DFT results

monoclinic Sn4Pd2Ni (Cm, No. 8) by DFT-r2SCAN → E_form -0.33 eV per atom